{"compound": "orthorhombic TiTaW2", "space_group": "Imm2, No. 44", "system": "(010) face, 9.0 Å thick film", "method": "LDA", "work function Φ [eV]": 4.93}
{"compound": "hexagonal Ca3Pd2Ga3Ge", "space_group": "P-62m, No. 189", "system": "(10-10) face, 12.6 Å thick film", "method": "PBEsol", "work function Φ [eV]": 2.91}
{"compound": "tetragonal Mg3AuZn2", "space_group": "P4/mmm, No. 123", "system": "(110) face, 7.0 Å thick film", "method": "WC", "remark": "doubtful: the cells may differ in a second way, such as a distortion that only some of them made, so their differences needn't come from the stated change", "work function Φ [eV]": 4.17}
{"compound": "trigonal Sr2PtIn6", "space_group": "P-3m1, No. 164", "system": "(0001) face, 12.6 Å thick film", "method": "HSE06", "work function Φ [eV]": 4.14}
{"compound": "Ge2SeTe", "system": "Li on the Ge site (Li_Ge) (3-fold site) in a sheet, 25% Li doping", "method": "HSE06", "remark": "doubtful: the k-mesh, or the interpolation on it, may be too coarse", "work function Φ [eV]": 4.76}
{"compound": "hexagonal Sc2SeS", "space_group": "P63/mmc, No. 194", "system": "(11-20) face, 9.2 Å thick film", "method": "r2SCAN", "work function Φ [eV]": 2.94}
{"compound": "CoGaGe", "system": "(110) thin film, thickness ≈ 10 Å, indices referred to the ordered cell", "method": "HSEsol", "work function Φ [eV]": 4.80}
{"compound": "HfZr2Ag", "system": "(110) thin film, thickness ≈ 9 Å", "method": "r2SCAN", "work function Φ [eV]": 3.93}
{"compound": "ScGe", "space_group": "Pnma", "system": "(001) surface, 8.1 Å film", "method": "r²SCAN+SOC", "work function Φ [eV]": 3.84}
{"compound": "monoclinic La6BiSe5", "space_group": "C2/m, No. 12", "system": "(010) face, 13.0 Å thick film", "method": "PBEsol", "work function Φ [eV]": 2.43}
{"compound": "ZrWSi", "system": "(001) film, about 8 Å thick (on the ordered crystal's own axes), with Hf for the outermost Zr", "method": "r2SCAN", "work function Φ [eV]": 4.35}
{"compound": "tetragonal La4YCu5", "space_group": "P4/mmm, No. 123", "system": "(110) face, 10.0 Å thick film", "method": "r²SCAN+SOC", "work function Φ [eV]": 2.84}
{"compound": "W4B3", "system": "(010) thin film, thickness ≈ 8 Å", "method": "HSE06", "work function Φ [eV]": 4.68}
{"compound": "cubic MgTiZn2", "space_group": "Fm-3m, No. 225", "system": "(110) face, 6.7 Å thick film", "method": "mBEEF", "work function Φ [eV]": 4.51}
{"compound": "Ir2Si", "space_group": "Pnma", "system": "(001) surface, 3.8 Å film", "method": "r2SCAN", "work function Φ [eV]": 4.84}
{"compound": "Ag2Zn3Ga2", "space_group": "C2/m", "system": "(100) surface, 17.3 Å film", "method": "PBEsol", "work function Φ [eV]": 4.37}
{"compound": "orthorhombic Y3Zn2Al3", "space_group": "Cmcm, No. 63", "system": "(110) face, 8.1 Å thick film", "method": "HSEsol", "work function Φ [eV]": 3.28}
{"compound": "tetragonal GeSiC", "space_group": "I41md, No. 109", "system": "(110) face, 5.9 Å thick film", "method": "rev-vdW-DF2", "work function Φ [eV]": 5.20}
{"compound": "monoclinic NbWTe4", "space_group": "Cm, No. 8", "system": "atomically thin sheet, number of layers: 2", "method": "r²SCAN+rVV10", "work function Φ [eV]": 5.15}
{"compound": "tetragonal Hf4ZrRh", "space_group": "P4/mmm, No. 123", "system": "(110) face, 4.5 Å thick film", "method": "rMS-RPBEl", "work function Φ [eV]": 3.76}
{"compound": "tetragonal Mg4Y5Zn", "space_group": "P4/mmm, No. 123", "system": "(101) face, 10.8 Å thick film", "method": "PBEsol", "work function Φ [eV]": 3.18}
{"compound": "TiTaSn", "system": "(001) thin film, about 7 Å thick, with antimony in place of the outermost tin", "method": "PBEsol", "work function Φ [eV]": 3.53}
{"compound": "TiAuAl", "system": "(11-20) film, about 11 Å thick, with Ga for the outermost Al", "method": "v2-sregTM", "remark": "doubtful", "work function Φ [eV]": 4.72}
{"compound": "V5Cr4", "space_group": "I4/mmm", "system": "(110) surface, 12.3 Å film", "method": "r²SCAN+rVV10", "work function Φ [eV]": 5.01}
{"compound": "orthorhombic TaWS4", "space_group": "Pmmn, No. 59", "system": "atomically thin sheet, number of layers: 2", "method": "rev-vdW-DF2", "work function Φ [eV]": 6.06}
{"compound": "Sr3MgIn2", "system": "(110) film, about 9 Å thick", "method": "SOGGA", "work function Φ [eV]": 3.08}
{"compound": "TaMo", "space_group": "P4/nmm", "system": "(100) surface, 6.4 Å film", "method": "HSE12s", "work function Φ [eV]": 3.86}
{"compound": "hexagonal TiNi2", "space_group": "P63/mmc, No. 194", "system": "(10-10) face, 4.1 Å thick film", "method": "HSE06", "work function Φ [eV]": 3.96}
{"compound": "MnB", "space_group": "Cmcm", "system": "(001) surface, 17.6 Å film", "method": "HSE06", "work function Φ [eV]": 4.39}
{"compound": "Nb6Ni7", "system": "(10-11) thin film, about 8 Å thick, with tantalum in place of the outermost niobium", "method": "PBEsol", "work function Φ [eV]": 4.34}
{"compound": "orthorhombic BaPtZn3", "space_group": "Cmc21, No. 36", "system": "(110) face, 8.1 Å thick film", "method": "r2SCAN", "work function Φ [eV]": 2.37}
{"compound": "tetragonal Ta4Ru", "space_group": "I4/m, No. 87", "system": "(100) face, 10.8 Å thick film", "method": "HSE06", "work function Φ [eV]": 3.79}